Simulation summary

crystal & space group & case & theory & remark & on-site force constant (stiffest axis, with all other atoms held) [eV/Å²] & on-site force constant (middle axis, with all other atoms held) [eV/Å²] & on-site force constant (softest axis, with all other atoms held) [eV/Å²] \\
\hline
3C-SiC & F-43m & C on Si's site next to C on Si's site, 3C polytype, charge +2, Cs symmetry, atom: the defect's C with the longer distance to its nearest C, with 3 C as neighbours & r2SCAN meta-GGA & the structure may be metastable in r2SCAN & 30.8 & 30.2 & 19.6 \\